First-principles data

compound	method	remark	result	experimental value
In0.9375Ga0.0625As0.75Sb0.25/InAs on GaSb(001)	HSE06 with spin–orbit coupling	-	electron barrier from the first layer into the second -0.071 eV; hole barrier from the first layer into the second 0.260 eV; calculated first layer's gap 0.074 eV; calculated second layer's gap 0.263 eV	-
β-Al0.5In0.25Ga1.25O3/β-AlGaO3 on β-Al0.5In0.25Ga1.25O3(010)	a dielectric-dependent hybrid with spin–orbit coupling	-	electron barrier from the first layer into the second 0.832 eV; calculated first layer's gap 5.135 eV; calculated second layer's gap 6.057 eV	-
In0.0625Al0.375Ga0.5625As/GaAs on GaAs(001)	HSE06 with spin–orbit coupling	-	electron barrier from the first layer into the second -0.258 eV; hole barrier from the first layer into the second -0.177 eV; calculated first layer's gap 1.739 eV; calculated second layer's gap 1.304 eV	-
In0.0625Ga0.9375As0.75P0.25/In0.375Ga0.625As0.0625P0.9375 on GaAs(110)	HSE06 with spin–orbit coupling	-	electron barrier from the first layer into the second 0.143 eV; hole barrier from the first layer into the second 0.323 eV; calculated first layer's gap 1.415 eV; calculated second layer's gap 1.881 eV	-
ZnSe0.9375S0.0625/GaSb0.25As0.75 interface, pseudomorphic on GaAs(110)	HSE06 with spin–orbit coupling	this method failed a lab check: barrier for electrons	electron barrier from the first layer into the second -0.008 eV	-
Ge0.28125Si0.71875/Ge interface, pseudomorphic on Si0.1875Ge0.8125(001)	HSE06 with spin–orbit coupling	-	electron barrier from the first layer into the second 0.517 eV; hole barrier from the first layer into the second -0.487 eV; calculated first layer's gap 0.680 eV; calculated second layer's gap 0.710 eV	-
AlAs0.0625P0.9375/In0.3125Al0.6875P on AlP(001)	HSE06 with spin–orbit coupling	-	electron barrier from the first layer into the second 0.120 eV; hole barrier from the first layer into the second -0.274 eV; calculated first layer's gap 2.185 eV; calculated second layer's gap 2.031 eV	-
In0.5625Ga0.4375As0.3125P0.6875/InP interface, pseudomorphic on InP(001)	HSE06 with spin–orbit coupling	-	electron barrier from the first layer into the second 0.005 eV; hole barrier from the first layer into the second 0.253 eV; calculated first layer's gap 1.126 eV; calculated second layer's gap 1.384 eV	-
AlSb/In0.5625Ga0.4375As0.125Sb0.875 interface, pseudomorphic on GaSb(001)	HSE06 with spin–orbit coupling	-	electron barrier from the first layer into the second -0.738 eV; hole barrier from the first layer into the second -0.503 eV; calculated first layer's gap 1.456 eV; calculated second layer's gap 0.215 eV	-
Al0.5In0.5Sb/InSb0.5As0.5 interface, pseudomorphic on InAs0.3125Sb0.6875(001)	HSE06 with spin–orbit coupling	a layer has next to no gap	electron barrier from the first layer into the second -0.944 eV; hole barrier from the first layer into the second -0.019 eV; calculated first layer's gap 0.928 eV; calculated second layer's gap -0.035 eV	-
KNbO3/Ba0.5Pb0.5Ti0.75Ge0.25O3 interface, pseudomorphic on Ba0.5Pb0.5Ti0.75Ge0.25O3(001)	a dielectric-dependent hybrid with spin–orbit coupling	this method failed a lab check: barrier for electrons	electron barrier from the first layer into the second 0.513 eV	-
GaSb/In0.8125Al0.1875As0.5625Sb0.4375 on GaSb(110)	HSE06 with spin–orbit coupling	-	electron barrier from the first layer into the second -0.442 eV; hole barrier from the first layer into the second 0.289 eV; calculated first layer's gap 0.593 eV; calculated second layer's gap 0.441 eV	-
In0.1875Al0.8125As0.5625Sb0.4375/Al0.0625Ga0.9375As0.75Sb0.25 on InP(001)	HSE06 with spin–orbit coupling	-	electron barrier from the first layer into the second -0.594 eV; hole barrier from the first layer into the second -0.267 eV; calculated first layer's gap 1.549 eV; calculated second layer's gap 0.688 eV	-
KTaO3/BiScO3 on BiScO3(001)	a dielectric-dependent hybrid with spin–orbit coupling	this method failed a lab check: barrier for electrons	electron barrier from the first layer into the second 0.502 eV	-
In0.1875Al0.8125As/In0.75Al0.25P on InP(001)	HSE06 with spin–orbit coupling	-	electron barrier from the first layer into the second -0.157 eV; hole barrier from the first layer into the second 0.162 eV; calculated first layer's gap 1.753 eV; calculated second layer's gap 1.759 eV	-
Al0.375Ga0.625P0.6875Sb0.3125/Ge interface, pseudomorphic on Ge(110)	HSE06 with spin–orbit coupling	this method failed a lab check: barrier for electrons	electron barrier from the first layer into the second -0.201 eV	-
Ga0.5625Al0.4375N/Ga0.875Al0.125N interface, pseudomorphic on AlN(0001)	HSE06 with spin–orbit coupling	-	electron barrier from the first layer into the second -0.386 eV; calculated first layer's gap 4.265 eV; calculated second layer's gap 3.584 eV	-
In0.6875Ga0.3125As0.375P0.625/In0.6875Ga0.3125As0.25P0.75 interface, pseudomorphic on InP(001)	HSE06 with spin–orbit coupling	-	electron barrier from the first layer into the second 0.065 eV; hole barrier from the first layer into the second 0.030 eV; calculated first layer's gap 1.037 eV; calculated second layer's gap 1.131 eV	-
Al0.875Ga0.125N/Al0.3125Ga0.6875N on GaN(0001)	HSE06 with spin–orbit coupling	-	electron barrier from the first layer into the second -0.757 eV; calculated first layer's gap 4.799 eV; calculated second layer's gap 3.795 eV	-
InAs/GaSb0.8125As0.1875 interface, pseudomorphic on GaSb(001)	HSE06 with spin–orbit coupling	-	electron barrier from the first layer into the second 0.631 eV; hole barrier from the first layer into the second -0.523 eV; calculated first layer's gap 0.263 eV; calculated second layer's gap 0.371 eV	-
GaAs0.125Sb0.875/In0.25Ga0.75Sb on GaSb(001)	HSE06 with spin–orbit coupling	-	electron barrier from the first layer into the second 0.056 eV; hole barrier from the first layer into the second -0.094 eV; calculated first layer's gap 0.438 eV; calculated second layer's gap 0.400 eV	-
AlSb0.25As0.75/CdSe0.4375S0.5625 interface, pseudomorphic on GaP0.3125Sb0.6875(110)	HSE06 with spin–orbit coupling	this method failed a lab check: barrier for electrons	electron barrier from the first layer into the second -0.928 eV	-
Si/Ge interface, pseudomorphic on Si0.5625Ge0.4375(001)	HSE06 with spin–orbit coupling	-	electron barrier from the first layer into the second 0.658 eV; hole barrier from the first layer into the second -0.821 eV; calculated first layer's gap 0.835 eV; calculated second layer's gap 0.672 eV	the interface of Si with Ge: conduction band offset = 0.05 eV (in size, (001) face, Ge deposited by CVD on (001) Si, probably not pseudomorphic, reverse-bias capacitance), valence band offset = 0.81 eV (Ge's edge is the higher, (001) face, pseudomorphic, Ge strained to cubic Si, in situ XPS)
AgTaO3/LaScO3 interface, pseudomorphic on PrScO3(001)	a dielectric-dependent hybrid with spin–orbit coupling	this method failed a lab check: barrier for electrons	electron barrier from the first layer into the second 2.311 eV	-
GaAs/In0.5Ga0.5As0.25P0.75 interface, pseudomorphic on GaAs(001)	HSE06 with spin–orbit coupling	-	electron barrier from the first layer into the second 0.044 eV; hole barrier from the first layer into the second 0.283 eV; calculated first layer's gap 1.304 eV; calculated second layer's gap 1.632 eV	-
Zn0.25Cd0.75S0.3125Te0.6875/Hg0.5625Zn0.4375Te on CdSe0.6875Te0.3125(001)	HSE06 with spin–orbit coupling	-	electron barrier from the first layer into the second -0.181 eV; hole barrier from the first layer into the second -0.489 eV; calculated first layer's gap 1.227 eV; calculated second layer's gap 0.557 eV	-
Al0.375In0.625As/InP0.9375As0.0625 interface, pseudomorphic on InP(001)	HSE06 with spin–orbit coupling	-	electron barrier from the first layer into the second -0.081 eV; hole barrier from the first layer into the second 0.242 eV; calculated first layer's gap 1.149 eV; calculated second layer's gap 1.309 eV	-
CaHfO3/Ba0.5Sr0.5Hf0.25Sn0.75O3 interface, pseudomorphic on Ba0.5Sr0.5Hf0.25Sn0.75O3(001)	a dielectric-dependent hybrid with spin–orbit coupling	this method failed a lab check: barrier for electrons	electron barrier from the first layer into the second -1.746 eV	-
InSb0.1875As0.8125/GaSb0.6875As0.3125 interface, pseudomorphic on GaSb(001)	HSE06 with spin–orbit coupling	-	electron barrier from the first layer into the second 0.489 eV; hole barrier from the first layer into the second -0.300 eV; calculated first layer's gap 0.111 eV; calculated second layer's gap 0.300 eV	-
In0.875Ga0.125As0.4375P0.5625/Al0.0625In0.9375P interface, pseudomorphic on InP(001)	HSE06 with spin–orbit coupling	-	electron barrier from the first layer into the second 0.277 eV; hole barrier from the first layer into the second 0.267 eV; calculated first layer's gap 0.939 eV; calculated second layer's gap 1.483 eV	-
GaSb/Al0.625Ga0.375As0.1875Sb0.8125 interface, pseudomorphic on InAs(001)	HSE06 with spin–orbit coupling	-	electron barrier from the first layer into the second 0.363 eV; hole barrier from the first layer into the second 0.379 eV; calculated first layer's gap 0.610 eV; calculated second layer's gap 1.352 eV	-
MgS/Mg0.875Zn0.125S interface, pseudomorphic on GaAs(110)	HSE06 with spin–orbit coupling	-	electron barrier from the first layer into the second -0.128 eV; hole barrier from the first layer into the second -0.179 eV; calculated first layer's gap 4.532 eV; calculated second layer's gap 4.225 eV	-